crystal & space group & functional & E_form [eV per atom] \\
\hline
W5Ta2Al & Pm, No. 6 & PBEsol & 0.0 \\